Th2S2SeH2, Bi substituting for Se in a sheet, 1 out of 4 / r²SCAN+D4 / work function: 6.7 eV
(10-10) CoRh surface [P-3m1, No. 164], 4.5-Å-thick slab / HSE06 hybrid DFT (remark: doubtful: the cells may be in different spin or electronic states, so their differences needn't come from the stated change) / work function: 4.5 eV
(10-11) Co3Hf2Sc2 surface [R-3m, No. 166], 11.2-Å-thick slab / r2SCAN meta-GGA / work function: 3.2 eV
RhIr3, film with its surfaces parallel to the (0001) planes, with a thickness of about 11 Å / r2SCAN meta-GGA / work function: 5.5 eV
(100) RhFe2Cr surface [I4/mmm, No. 139], 5.4-Å-thick slab / r2SCAN meta-GGA (remark: doubtful) / work function: 4.4 eV
ScSbSe3, Pb substituting for Sb in a sheet, 1 out of 4 / DFT-LDA (remark: doubtful) / work function: 6.1 eV
(110) ZrHf2Mg surface [P4mm, No. 99], 10.9-Å-thick slab / SCAN+rVV10 / work function: 3.9 eV
(110) In4AgRh5 surface [P4/mmm, No. 123], 9.0-Å-thick slab / HSE12s / work function: 4.5 eV